Simulation summary

crystal	symmetry	case	theory	remark	hole mass (harmonic mean over directions) [m_e]
monoclinic C6H8N2O2S	P2_1/c, #14	-	r2SCAN+D3(BJ)	doubtful	4.297
monoclinic Ca5B3O9F	Cm, #8	[100]–[010] shear strain: +4.5%	vdW-DF	doubtful	3.362